{"formula": "PIN", "sg": "P4/mmm", "xc": "MACE-MPA-0 (machine-learned potential)", "remark": "without LO-TO splitting", "highest phonon wavenumber at q = 0 (without LO–TO splitting) [cm^-1]": 719}